Simulation summary

Crystal; Space group; Case; Functional; Formation energy ΔEf with the Fermi level at the center of the bandgap [eV]
Ba2AgSb; No. 225; oxygen atom occupying an antimony lattice site, in the growth regime where the defect forms most readily; r2SCAN+rVV10 with HSE06 band edges; 2.41